Calculated properties

We ran BEEF-vdW on cubic ZnTi2O4 (#227) (remark: doubtful: the cells may be in different spin or electronic states, so their differences needn't come from the stated change) and found that its D(E) averaged from about 0.4 eV below to about 0.4 eV above E_F is 0.637 states/eV per atom.
We ran EAM (force field) on NiAu4Cu3 (Pmmm) (remark: doubtful: it relaxed to a cell whose proportions differ from the given one's by over 8%) and found that its bulk modulus is 123 GPa.